At the DFT (r2SCAN) level, Na3GaF6 (space group R-3) shows a theoretical least direct gap of 7.17 eV. According to r2SCAN+U, Rb₂FeF₄ (space group I4/mmm, #139) has a theoretical least direct gap of 3.10 eV. According to r2SCAN+U+rVV10, KCuVBr₅ (space group C2/c, #15) has a theoretical least direct gap of 0.15 eV. At the DFT (r2SCAN) level, SrYGa (space group Pnma, #62) shows a theoretical least direct gap of 0.14 eV. According to hybrid DFT (HSE06), Fr₂AgAsBr₆ (space group Fm-3m, #225) has a theoretical least direct gap of 2.62 eV, a theoretical band gap with spin-orbit coupling of 1.40 eV and a theoretical least direct gap with spin-orbit coupling of 2.58 eV. At the hybrid DFT (HSE06) level, C₂₂H₂₄Eu₂O₁₆ (space group P-1, #2) shows a theoretical least direct gap of 2.54 eV. At the hybrid DFT (HSE06) level, Rb₃CaPb₂Cl₉ (space group P-3m1, #164) shows a theoretical least direct gap of 4.22 eV, a theoretical band gap with spin-orbit coupling of 3.19 eV and a theoretical least direct gap with spin-orbit coupling of 3.19 eV. At the hybrid DFT (HSE06) level, Tl₂MnUTe₄ (space group P2/m, #10) shows a theoretical least direct gap of 0.94 eV. According to r2SCAN+U, RbUPuO6 (space group C2/m) has a theoretical least direct gap of 1.41 eV and a theoretical band gap with spin-orbit coupling of 1.33 eV. At the hybrid DFT (HSE06) level, orthorhombic silicon(IV) sulfide shows a theoretical least direct gap of 4.21 eV and a theoretical band gap with spin-orbit coupling of 3.84 eV. According to hybrid DFT (HSE06), AgCd₂InSe₄ (space group I-42m, #121) has a theoretical least direct gap of 1.19 eV and a theoretical band gap with spin-orbit coupling of 1.13 eV. At the hybrid DFT (HSE06) level, BiTiS₃ (space group Pnma, #62) shows a theoretical least direct gap of 0.87 eV. At the r2SCAN+rVV10 level, RbPuBr₅ (space group C2/c, #15) shows a theoretical least direct gap of 0.87 eV and a theoretical band gap with spin-orbit coupling of 0.78 eV. According to hybrid DFT (HSE06), KPuTe₄ (space group P4/nbm, #125) has a theoretical least direct gap of 1.16 eV. At the DFT (r2SCAN) level, Ba9Ca3Mo4N16 (space group P21) shows a theoretical least direct gap of 2.38 eV. According to hybrid DFT (HSE06), Cu₂MgSe₂ (space group Pnnm, #58) has a theoretical least direct gap of 1.12 eV and a theoretical band gap with spin-orbit coupling of 1.08 eV.